First-principles data

a-GaZnO (Ga:Zn = 1:1), Ga atom (bonded to 4 O; 3.07 Å from the defect) at an O vacancy holding two H (charge 0; as two H on metals; the missing O was bonded to 2 Ga and 1 Zn; nearest metals Ga at 1.8 Å, Zn at 2.0 Å, Zn at 3.0 Å, Zn at 3.1 Å and Ga at 3.2 Å)
functional: HSE06 on r2SCAN geometries
remark: such values missed their lab check; a learned potential made the glass; includes a lasting rearrangement of the glass
⁷¹Ga C_Q: 18.7 MHz

a-GaZnO (Ga:Zn = 5:1), Ga atom (bonded to 4 O; 3.52 Å from the defect) at an O vacancy holding one H (charge +1; as H on metal; the missing O was bonded to 2 Ga and 1 Zn; nearest metals Ga at 2.0 Å, Ga at 2.0 Å, Zn at 2.6 Å, Ga at 3.1 Å and Ga at 3.3 Å)
functional: LAK on r2SCAN geometries
remark: such values missed their lab check; a learned potential made the glass; the sign means little, as η is near 1
⁷¹Ga C_Q: -9.5 MHz

a-GaZnO (Ga:Zn = 2:1), Ga atom (bonded to 4 O; 3.33 Å from the defect) at interstitial H (charge -1; as H on metal; nearest metals Ga at 1.5 Å, Ga at 3.3 Å, Zn at 3.3 Å, Ga at 3.3 Å and Ga at 3.4 Å)
functional: LAK on r2SCAN geometries
remark: such values missed their lab check; a learned potential made the glass; usually not the lowest form at this charge; includes a lasting rearrangement of the glass
⁷¹Ga C_Q: 7.9 MHz

a-In–Ga–Zn–O with cation ratio In:Ga:Zn = 1:4:1, Ga atom (bonded to 4 O; 3.33 Å from the defect) at an O vacancy holding one H (charge -1; as H on metal; the missing O was bonded to 2 Ga; nearest metals Ga at 1.9 Å, Ga at 2.3 Å, Zn at 2.6 Å, Ga at 2.9 Å and Zn at 3.0 Å)
functional: r2SCAN
remark: such values missed their lab check; a learned potential made the glass; metals trap two of the electrons, and in HSE06 such forms are almost never as stable as charge +1
⁷¹Ga C_Q: 12.3 MHz
ηQ: 0.88